tetragonal (P42/nmc) HfO2 with Sr on 6.25% of the cation sites and Nb on 12.5% of the cation sites, stress-free, one quasi-random Hf26Nb4Sr2O64 cell
functional: DFT (LDA)
remark: the same calculation in r2SCAN+rVV10 missed its lab check; the tetragonal cell is distorted, and is tetragonal only on average; linear only in small fields; functionals disagree widely
mean static permittivity (at fixed strain): 66.5
lowest principal static permittivity (at fixed strain): 19.7
middle principal static permittivity (at fixed strain): 41.1
highest principal static permittivity (at fixed strain): 138.8

YF3(010) surface, reaction Y* + 3 F* + 3 SiI4(g) → Y vacancy + YI3(g) + 3 SiFI3(g) at a top Y atom (originally bonded to 8 F), A = 1.66 nm² per surface cell
functional: RPBE//r²SCAN+rVV10
remark: r2SCAN+rVV10 missed its lab check on which materials etch
overall reaction energy per atom removed: 2.54 eV

c-BN, boron interstitial, N↑ − N↓ equivalent to 0 μB at q = +3 and 1 μB at q = +2
functional: DFT-r2SCAN
remark: one charge is never the lowest (negative U); one vibration describes it poorly; such barriers missed their lab check, and real ones can be far lower
classical capture barrier from the configuration-coordinate curves (hole capture at charge +2): 0.02 eV

gaseous Hf(vinyl)(NMe2)2, name: bis(dimethylamido)(vinyl)hafnium
functional: ωB97M-V//ωB97X-D3(BJ)
remark: not checked against measurements
adiabatic electron affinity: 0.09 eV

amorphous In-Ga mixed oxide with a molar In-to-Ga ratio of 1:2, O atom (bonded to 2 In and 1 Ga; to 3 In and 1 Ga without the defect; 2.55 Å from the defect) at an O vacancy (charge +2; the missing O was bonded to 3 In and 1 Ga; nearest metals In at 2.3 Å, In at 2.3 Å, Ga at 2.5 Å, In at 2.9 Å and Ga at 3.6 Å)
functional: HSE06 on r²SCAN geometries
remark: such values missed their lab check; a learned potential made the glass; includes a lasting rearrangement of the glass
quadrupole coupling C_Q of ¹⁷O: 6.10 MHz

C-doped GaAlAs2 (P-4m2, 3.12% of As sites substituted, 6.8×10²⁰ cm⁻³), ordered alloy supercell, periodic charge-neutral doping, pristine r2SCAN lattice constants, SOC not included
functional: LAK on r²SCAN geometries
remark: not checked against measurements
energy of the conduction valley at Γ relative to the band edge (undoped host): 0.143 eV
change on doping in the energy of the conduction valley at Γ relative to the band edge: -0.059 eV
energy of the conduction valley at 0.94 of the way from Γ to M relative to the band edge (undoped host): 0.248 eV
change on doping in the energy of the conduction valley at 0.94 of the way from Γ to M relative to the band edge: 0.036 eV

amorphous In-Ga-Zn oxide (In:Ga:Zn = 1:4:1), Ga atom (with a share of the trapped electrons; neighbours O at 1.90, 1.93 and 1.96 Å; nearest metal Ga at 2.42 Å; 1.24 Å from the defect) at an O vacancy (charge 0; the missing O was bonded to 3 Ga; nearest metals Ga at 1.2 Å, Ga at 1.7 Å, Ga at 3.0 Å, Zn at 3.1 Å and Ga at 3.5 Å)
functional: DFT-r2SCAN
remark: not checked against measurements; a learned potential made the glass; with the core hole its sign may differ
initial-state Ga 1s binding-energy shift (relative to its element's mean in the defect-free film): 0.07 eV
initial-state Ga 1s binding-energy shift (relative to the same atom without the defect): 0.10 eV

Zn2SiO4 (amorphous), reaction Si-O + H2 → Si-H + H-O of one molecule with one Si-O bond, for cleavage of one typical Si–O bond of length 1.61 Å, Si center bound to 4 O, departing O bound to 1 Si and 2 Zn, angles at O of 118° and 148° to the bond
functional: r²SCAN+rVV10
remark: a learned potential made the glass; reducing the cations instead may be far more favourable; the attacked bond doesn't fully break
zero-point correction to the reaction energy (from the free gas and the empty glass): 0.26 eV

H-precovered InN(0001), reaction site excepted, reaction H2(g) + C2H5* → H* + C2H6(g) (exchange with a surface group; the molecule's H atom bonds to the surface group's C atom, and the rest of the molecule stays on the surface) at a surface In atom, θ_H = 0.75 ML, neighbouring In site occupied by H, cell area 1.30 nm²
functional: ωB97M-V//r²SCAN+rVV10
remark: not checked against measurements
adsorption energy before reaction (negative if bound): -0.22 eV
reaction energy (from the separated reactants to the separated products): -0.15 eV
reaction energy (from the separated reactants to the adsorbed products, before desorption): -0.64 eV
desorption energy of the gaseous product: 0.50 eV

bare monoclinic ZrO2(001), ordered monolayer of the sulfonic acid C18H38O3S (R-SO3H → RSO3* + H*, R = octadecyl, H* on a surface anion), 2.48 molecules per nm², 2 per cell
functional: rev-vdW-DF2
remark: this kind of calculation missed its lab check; such changes were mostly too negative; the surface may rebuild to a lower form; includes a rearrangement of the surface
change in work function on coating (the step in the vacuum level, with no band bending): -1.03 eV

diamond(100)-(2×1), with one H on each dimer atom, after adsorbing 1.0 O per nm², reaction O(g) → O(surface), A = 1.01 nm² per surface cell
functional: RPBE//r²SCAN+rVV10
remark: r2SCAN+rVV10 missed its lab check on metals; a rebuilt layer, which a real surface needn't reach
mean reaction energy (from zero up to this coverage): -3.99 eV

surface-hydroxylated anatase TiO2(001) (4.7 OH_t/nm²), C atom (in C7H20NSi, which has no bond to the surface; bonded to 3 H and Si; C-Si 1.85 Å; one of 2 alike) of reacted SiMe3(NEt2) (turned into C7H20NSi (with H from the slab, with no bond to the surface)), adsorbed at a surface density of 0.78 × 10¹⁴ per cm²
functional: r²SCAN on r²SCAN+rVV10 geometries
remark: the real surface's full reconstruction is left out; other products may be lower
Bader charge of C (ground state): -0.79 e
Bader charge of C (with the core hole, counting its charge): -1.43 e
adsorbate's gain of Bader electrons with the core hole (which overstates the charge transfer): 0.06
range of the initial-state C 1s shifts over the like atoms (highest less lowest): 0.06 eV